α-Al2O3 (space group R-3c, #167), Cu substituting for Al, charge -2, Cu relaxed off the site; PBEsol (partly with r2SCAN force constants) + T-matrix (remark: not checked against measurements; the defect's scattering is probably a little low; a charged defect's resonance can depend on the cell's size); lowest phonon resonance frequency (sharp or broad resonance) in the scattering phase shifts 2.6 THz
BN (space group F-43m), Sn on B's site, charge +1; HSE06 (partly with r2SCAN force constants) + T-matrix (remark: not checked against measurements; the defect's scattering is probably a little low; a charged defect's resonance can depend on the cell's size; from a small supercell, whose images affect the defect strongly); lowest phonon resonance frequency (sharp or broad resonance) in the scattering phase shifts 5.5 THz
zinc-blende GaSb (space group F-43m), interstitial H, charge +1; PBEsol (partly with r2SCAN force constants) + T-matrix (remark: not checked against measurements; the defect's scattering is probably a little low; a charged defect's resonance can depend on the cell's size; the host's gap nearly or wholly closes in this functional; rough, as an atom is too loosely held to be harmonic); lowest phonon resonance frequency (sharp or broad resonance) in the scattering phase shifts 1.2 THz
zinc-blende InAs, H substituting for As, neutral, H relaxed off the site, like an interstitial beside a vacancy; PBEsol (partly with r2SCAN force constants) + T-matrix (remark: not checked against measurements; from a small supercell, whose images affect the defect strongly; the host's gap nearly or wholly closes in this functional; rough, as a distortion around the defect is nearly unstable); lowest phonon resonance frequency (sharp or broad resonance) in the scattering phase shifts 1.1 THz
zinc-blende BAs, Mg at an interstitial site, charge +2; HSE06 (partly with r2SCAN force constants) + T-matrix (remark: not checked against measurements; from a small supercell, whose images affect the defect strongly); lowest phonon resonance frequency (sharp or broad resonance) in the scattering phase shifts 8.0 THz
3C-SiC (space group F-43m), Nb on Si's site, charge +1; HSE06 (partly with r2SCAN force constants) + T-matrix (remark: not checked against measurements; the defect's scattering is probably a little low; a charged defect's resonance can depend on the cell's size; from a small supercell, whose images affect the defect strongly); lowest phonon resonance frequency (sharp or broad resonance) in the scattering phase shifts 5.3 THz
cubic AlSb, C substituting for Al, charge +1; r2SCAN + T-matrix (remark: not checked against measurements; the defect's scattering is probably a little low; a charged defect's resonance can depend on the cell's size); lowest phonon resonance frequency (sharp or broad resonance) in the scattering phase shifts 3.1 THz
diamond-cubic Ge (space group Fd-3m, #227), Ni on a lattice site, neutral; r2SCAN + T-matrix (remark: not checked against measurements; rough, as its electronic state depends on the k-points); lowest phonon resonance frequency (sharp or broad resonance) in the scattering phase shifts 0.94 THz